Computed values

Compound	Symmetry	Case	Functional	Remark	E_surf [J/m2]
ScGeO	P4/nmm, tetragonal	(100) facet, 5.5 Å film	MACE-MPA-0 (machine-learned potential)	-	0.88
RuCeAsO	P4/nmm, tetragonal	(101) facet, 7.2 Å film	GGA-PBEsol	-	1.64
MgIn3Sn2	Cmmm	(010) surface, 21.4 Å film	SevenNet-l3i5 (machine-learned potential)	-	0.30
scandium hafnium nitride ScHf₂N₃	P3̄m1, trigonal	(101̄0) facet, 5.5 Å film	SOGGA	doubtful: it includes the strain energy of another functional's geometry	3.40
intermetallic SrYGa₄	I4̄m2, tetragonal	(100) facet, 8.4 Å film	MACE-MPA-0 (machine-learned potential)	-	0.93
intermetallic WPd₄Au	Pmmm, orthorhombic	(110) facet, 6.8 Å film	HSE12	doubtful: it includes the strain energy of another functional's geometry	1.57
intermetallic WNi₂	Immm, orthorhombic	(110) facet, 8.5 Å film	HISS	doubtful: it includes the strain energy of another functional's geometry	2.82
Al₂InAsSb₂	Imm2, orthorhombic	(010) facet, 12.9 Å film	HISS	doubtful: it includes the strain energy of another functional's geometry	0.66
rubidium gold iodide Rb₃AuI₂	I4/mmm, tetragonal	(100) facet, 5.1 Å film	r²SCAN+D4	-	0.19
Ca3SeC3	P-6m2	(11-20) surface, 8.1 Å film	HSE	-	0.75
gold silver germanide Au₆Ag₂Ge	Cmmm, orthorhombic	(010) facet, 14.1 Å film	r²SCAN+SOC	-	1.02
Co3Ag2Al	C2/m	(100) surface, 16.2 Å film	GGA-PBEsol	doubtful: the cells may differ in a second way, such as a distortion that only some of them made, so their differences needn't come from the stated change	1.83
MgAuZn2	I-4m2	(100) surface, 8.1 Å film	PET-MAD-S 1.6 (machine-learned potential)	-	1.01
barium palladium aluminum antimonide Ba₂Pd₆AlSb	R3̄m, rhombohedral	(112̄0) facet, 6.8 Å film	optB88-vdW	doubtful: it includes the strain energy of another functional's geometry	0.80
ordered PdTeSe₀.₅S₀.₅	P2₁, monoclinic	(100) facet, 12.2 Å film	LDA	doubtful: it includes the strain energy of another functional's geometry	0.54
intermetallic Pd₃In	Pm3̄m, cubic	(311) facet, 4.8 Å film	PET-OMat-S (machine-learned potential)	-	1.30